Computed values

Calculations on ordered Sc0.75In0.25N (space group R-3m) with GGA-PBEsol yield a hole mass (harmonic mean over directions) of 0.388 m_e.